Calculations on La$_3$MoS$_6$ in Pnnm with r²SCAN+rVV10 yield a magnetization M of 0.00 μB/atom.
Calculations on LiSi3BO8 in P1 (gap: HSE06, wavelength: 589, thickness: 500) with r²SCAN with independent particles and HSE06's gap, at 589 nm yield a refractive index n at 589 nm (below the direct band gap) of 1.55 and a birefringence at 589 nm (if below the direct band gap) of 0.008.
Calculations on Ta$_2$SiO$_7$ in C2/c with r²SCAN+rVV10 yield a ΔE$_f$ of -3.07 eV atom⁻¹.
Calculations on Cu$_2$RuS$_3$ in Pca2$_1$ with r²SCAN+rVV10 yield a V/N of 14.5 Å³/atom.
Calculations on SrZnSnSe4 in Fdd2 with r²SCAN yield a ΔE$_f$ of -1.11 eV atom⁻¹.
With r²SCAN, we obtain for the Li$_4$Mn$_3$Cr(PO$_4$)$_4$ (1 1 0) surface in Pm an E$_{surf}$ of 0.86 J m-2.
With r²SCAN+U, we obtain for Ba3Ni2O5 in C2 a V/N of 17.6 Å³/atom.
Calculations on NiGe$_3$ in Cmce with r²SCAN yield a density of 7.35 g/cc, a formation energy with respect to competing phases of 196 meV per atom, a crystal binding energy relative to isolated atoms of 4.01 eV atom⁻¹ and a density of states at the Fermi level of 0.34 per eV per atom.
Calculations on La$_3$Fe$_2$Si$_4$ in Amm2 with r²SCAN yield a ΔE$_f$ of -0.58 eV atom⁻¹.
Calculations on Co3Au in Pmmn with r²SCAN yield a largest atomic magnetic moment of 2.04 μB, a saturation magnetization of 1.34 T, an absolute DOS spin polarization at E$_F$ of 57 % and an energy change from FM to the most stable non-FM ordering of 69 meV per magnetic atom.
Calculations on Mn$_3$Pd$_4$In in Pmma with r²SCAN yield a bulk modulus K of 133 GPa.
With r²SCAN, we obtain for LiTlCd$_3$Zn$_7$Co$_2$S$_{13}$ in Cm a V/N of 20.8 Å³/atom.
Calculations on CuMgFeO$_3$ in Pbca with r²SCAN+U yield a V/N of 10.8 Å³/atom.
Calculations on T′-phase lanthanum cuprate with r²SCAN+U yield a bulk modulus K of 138 GPa. When La2CuO4 (Cmce) is measured, the bulk modulus is 113 GPa (single crystal, 297 K, from measured elastic stiffnesses, parallelepiped resonance).
With r²SCAN, we obtain for SrV$_2$H$_7$ in C2/c a largest atomic magnetic moment of 1.39 μB.
Calculations on MnCu$_2$ in P4/nmm with r²SCAN yield a density of 8.07 g/cc, a formation energy with respect to competing phases of 51 meV per atom, a crystal binding energy relative to isolated atoms of 3.68 eV atom⁻¹ and a density of states at the Fermi level of 0.34 per eV per atom.